HSEsol run on ordered Ba0.5Sr0.5TiO3 (space group Fm-3m) (remark: doubtful: it includes the strain energy of another functional's geometry) finished: enthalpy of mixing ΔH_mix from the I4/mcm end members SrTiO3 and BaTiO3 = 8.389 meV/atom